Computed values

formula, symmetry, theory, remark, result
MoAu2Ag, P4/mmm, DFT (r2SCAN), -, volume 16.7 Å³/atom
Cs2LiYBr6, Fm-3m, PET-MAD-S 1.6+D3(BJ) (machine-learned potential), -, volume 33.0 Å³/atom
intermetallic Sc₂Pd₂Zn, Immm, MS-PBEl, -, density of states within about 0.2 eV of the Fermi level 0.621 states/eV per atom
intermetallic RhAuSn₂, P3̄m1, hybrid DFT (HSE06), -, theoretical band gap 0.00 eV
Ba2HFCl2, P-4m2, DFT (r2SCAN), -, electron effective mass 0.59 m_e
CdHg₃SSeTe₂, Amm2, Stillinger-Weber (force field), -, volume 30.0 Å³/atom
BeZn2Se2Te, P3m1, DFT (PBEsol), without LO-TO splitting, highest zone-center phonon 522 cm-1
Ta4CuGa, I422, hybrid DFT (HSE06), -, volume 16.4 Å³/atom